{"compound": "HfO2/SiO2 on Si0.75Ge0.25(001) pseudomorphically strained to Si", "system": "Si atom (bonded to 1 O at 1.61 Å, 1 Cl at 2.06 Å and 2 Ge at 2.36 Å; bonded to the added Cl; 0.4 Å into the Si0.75Ge0.25 from the Si0.75Ge0.25/SiO2 interface at the channel's lower face) at a Si dangling bond (backed by two Ge and one O) with added Cl (charge 0; 0.5 Å into the amorphous SiO2 from the Si0.75Ge0.25/SiO2 interface at the channel's lower face) in a stack", "method": "PBEsol ΔSCF on HSE06 geometries", "remark": "atoms' shifts narrowly missed their lab check; one small model of the interface; the alloy is an ordered stand-in; the frozen core made Si's shifts 12% too large in test molecules", "Si 2p BE shift (reference: mean line position inside defect-free Si0.75Ge0.25) [eV]": 1.58, "silicon 2p chemical shift excluding final-state screening, referred to the average photoemission line inside the Si0.75Ge0.25 without the defect [eV]": 1.06, "final-state contribution to the Si 2p binding-energy shift relative to the mean line inside defect-free Si0.75Ge0.25 [eV]": 0.52}
{"compound": "HfO2-on-SiO2 dielectric stack on the (001) surface of silicon", "system": "Si atom (bonded to 3 O at 1.66 to 1.69 Å and 1 Hf at 2.75 Å; 1.5 Å from the defect's centre; 0.9 Å into the amorphous SiO2 from the SiO2/HfO2 interface nearest the channel's upper face) at an O vacancy (charge 0; 0.5 Å into the amorphous SiO2 from the SiO2/HfO2 interface nearest the channel's upper face) in a stack", "method": "PBEsol ΔSCF on HSE06 geometries", "remark": "atoms' shifts narrowly missed their lab check; one small model of the interface; the frozen core made Si's shifts 12% too large in test molecules", "Si 2p core-level shift (CLS) referenced to the same atom in the defect-free cell [eV]": -1.72, "Si 2p initial-state shift referenced to the same atom without the defect [eV]": -1.20, "contribution of final-state screening to the silicon 2p XPS shift compared with the same atom without the defect [eV]": -0.52}
{"compound": "SiO2 on Si(110)", "system": "Si atom (bonded to 1 B at 2.07 Å and 3 Si at 2.36 to 2.40 Å; bonded to the added B; 0.8 Å into the Si from the interface) at a Si dangling bond (backed by two O and one Si) with B in place of the Si (charge 0; 1.0 Å into the amorphous SiO2 from the interface) in a stack", "method": "PBEsol ΔSCF on HSE06 geometries", "remark": "atoms' shifts narrowly missed their lab check; one small model of the interface; the frozen core made Si's shifts 12% too large in test molecules", "Si 2p core-level shift relative to the mean binding energy inside defect-free Si [eV]": -0.14, "Si 2p initial-state shift with respect to the average binding energy in the interior of the silicon without the defect [eV]": -0.35, "screening contribution to the Si 2p binding-energy shift with respect to the average inside the silicon without the defect [eV]": 0.21}
{"compound": "SiO2 on the {0001} faces of 4H-SiC", "system": "Si atom (bonded to 2 O at 1.59 to 1.67 Å, 1 C at 2.02 Å and 1 Si at 2.63 Å; 1.4 Å from the defect's centre; 1.5 Å into the amorphous SiO2 from the interface at the C face (000-1) of 4H-SiC) at an O vacancy (charge 0; 2.5 Å into the amorphous SiO2 from the interface at the C face (000-1) of 4H-SiC) in a stack", "method": "r²SCAN ΔSCF on HSE06 geometries", "remark": "atoms' shifts narrowly missed their lab check; one small model of the interface; the frozen core made Si's shifts 12% too large in test molecules", "Si 2p core-level shift (CLS) referenced to the same atom in the defect-free cell [eV]": -0.46}
{"compound": "pseudomorphic Si0.5Ge0.5 on Si(001)", "system": "Si atom (bonded to 2 Si at 2.35 to 2.48 Å and 1 Ge at 2.40 Å; 2.1 Å from the defect's centre; 6.3 Å into the Si0.5Ge0.5 from the interface) at a Ge vacancy (charge 0; 4.9 Å into the Si0.5Ge0.5 from the interface) in a stack", "method": "HSE06 ΔSCF", "remark": "atoms' shifts narrowly missed their lab check; one small model of the interface; the frozen core made Si's shifts 12% too large in test molecules", "Si 2p core-level shift (CLS) referenced to the same atom in the defect-free cell [eV]": 0.02}
{"compound": "zircon-type HfSiO4", "system": "silicon vacancy neighboring a phosphorus substitutional on silicon (V_Si–P_Si), charge -3, atom: Si with 6 O at 1.79 to 1.81 Å, part of the defect", "method": "PBEsol ΔSCF on r²SCAN geometries", "remark": "such values missed their lab check; the frozen core may make Si's shifts 10 to 20% too large", "Si 2p BE shift vs. pristine crystal [eV]": -0.86}
{"compound": "SiO2 on Si3N4", "system": "Si atom (bonded to 3 N at 1.80 to 2.12 Å; 3.4 Å from the defect's centre; 6.3 Å into the amorphous Si3N4 from the other interface) at an N vacancy (charge -2; spin moment 1 μB; 4.6 Å into the amorphous Si3N4 from the interface) in a stack", "method": "HSE06 ΔSCF", "remark": "atoms' shifts narrowly missed their lab check; one small model of the interface; the mean of any spin-split line; atoms move off their sites; the frozen core made Si's shifts 12% too large in test molecules", "Si 2p core-level shift (CLS) referenced to the same atom in the defect-free cell [eV]": -2.57}
{"compound": "SiO2 on Si0.75Ge0.25(110) biaxially strained to the Si lattice constant", "system": "Si atom (bonded to 1 H at 1.51 Å, 1 O at 1.72 Å and 3 Si at 2.36 to 2.45 Å; bonded to the added H; 0.4 Å into the Si0.75Ge0.25 from the interface) at interstitial H (charge -1; 0.1 Å into the Si0.75Ge0.25 from the interface) in a stack", "method": "PBEsol ΔSCF on HSE06 geometries", "remark": "atoms' shifts narrowly missed their lab check; one small model of the interface; the frozen core made Si's shifts 12% too large in test molecules", "Si 2p core-level shift (CLS) referenced to the same atom in the defect-free cell [eV]": -0.80, "Si 2p initial-state shift referenced to the same atom without the defect [eV]": -0.82, "contribution of final-state screening to the silicon 2p XPS shift compared with the same atom without the defect [eV]": 0.02}
{"compound": "Si3N4/Al0.25Ga0.75N (polar faces)", "system": "Si atom (bonded to 4 N at 1.74 to 1.91 Å; 4.1 Å from the defect's centre; 2.2 Å into the amorphous Si3N4 from the interface at the metal face (0001) of Al0.25Ga0.75N) at a Ga dangling bond (backed by three N) (charge +1; 1.1 Å into the Al0.25Ga0.75N from the interface at the metal face (0001) of Al0.25Ga0.75N) in a stack", "method": "r²SCAN ΔSCF on HSE06 geometries", "remark": "atoms' shifts narrowly missed their lab check; one small model of the interface; the frozen core made Si's shifts 12% too large in test molecules", "Si 2p chemical shift from the average binding energy in the bulk-like region of the amorphous Si3N4 in the absence of the defect [eV]": 0.85}
{"compound": "Si4O5N2 on (001) silicon", "system": "Si atom (bonded to 2 O at 1.62 to 1.64 Å and 2 N at 1.70 to 1.78 Å; bonded to the added O; 3.5 Å into the amorphous Si4O5N2 from the interface) at an N dangling bond (backed by two Si) with O in place of the N (charge 0; 3.6 Å into the amorphous Si4O5N2 from the interface) in a stack", "method": "r²SCAN ΔSCF on HSE06 geometries", "remark": "atoms' shifts narrowly missed their lab check; one small model of the interface; the frozen core made Si's shifts 12% too large in test molecules", "Si 2p core-level shift (CLS) referenced to the same atom in the defect-free cell [eV]": 0.37}
{"compound": "a-SiO2 on a-InGaZnO4", "system": "Si atom (bonded to 3 O at 1.62 to 1.65 Å and 1 Si at 2.39 Å; 1.3 Å from the defect's centre; 3.8 Å into the amorphous SiO2 from the interface) at an O vacancy (charge 0; 3.2 Å into the amorphous SiO2 from the interface) in a stack", "method": "r²SCAN ΔSCF on HSE06 geometries", "remark": "atoms' shifts narrowly missed their lab check; one small model of the interface; the frozen core made Si's shifts 12% too large in test molecules", "Si 2p chemical shift from the average binding energy in the bulk-like region of the amorphous SiO2 in the absence of the defect [eV]": -0.95}
{"compound": "4H-SiC", "space_group": "P63mc", "system": "Sc on Si's site next to interstitial H, 4H polytype, charge -2, on the Si site with 4 C at 1.88 to 1.89 Å, atom: Si with 4 C at 1.83 to 1.93 Å, 1.8 Å from the defect", "method": "PBEsol ΔSCF on r²SCAN geometries", "remark": "such values missed their lab check; the frozen core may make Si's shifts 10 to 20% too large", "Si 2p core-level shift relative to the same site in the perfect crystal [eV]": -0.95, "Si 2p core-level shift with respect to the site-averaged pristine bulk value [eV]": -0.97}
{"compound": "wurtzite AlN", "space_group": "P63mc, No. 186", "system": "yttrium substitutional on aluminum neighboring a silicon substitutional on aluminum (Y_Al–Si_Al), charge +1, atom: Si with 4 N at 1.73 to 1.79 Å, part of the defect", "method": "PBEsol ΔSCF on r²SCAN geometries", "remark": "such values missed their lab check; the frozen core may make Si's shifts 10 to 20% too large", "Si 2p core-level binding energy shift relative to substitutional Si on the Al site in charge state +1 [eV]": -0.14}
{"compound": "Hf0.5Zr0.5O2/SiO2 on Si(001)", "system": "Si atom (bonded to 3 O at 1.69 to 1.78 Å and 1 Zr at 3.26 Å; 1.3 Å from the defect's centre; 0.7 Å into the amorphous SiO2 from the SiO2/Hf0.5Zr0.5O2 interface nearest the channel's lower face) at an O vacancy (charge 0; 0.1 Å into the amorphous Hf0.5Zr0.5O2 from the SiO2/Hf0.5Zr0.5O2 interface nearest the channel's lower face) in a stack", "method": "PBEsol ΔSCF on HSE06 geometries", "remark": "atoms' shifts narrowly missed their lab check; one small model of the interface; a final state kept from drawing electrons into an empty level; the frozen core made Si's shifts 12% too large in test molecules; includes this model's interface dipole", "Si 2p core-level shift relative to the mean binding energy inside defect-free Si [eV]": 2.47, "Si 2p initial-state shift with respect to the average binding energy in the interior of the silicon without the defect [eV]": 1.12, "screening contribution to the Si 2p binding-energy shift with respect to the average inside the silicon without the defect [eV]": 1.35}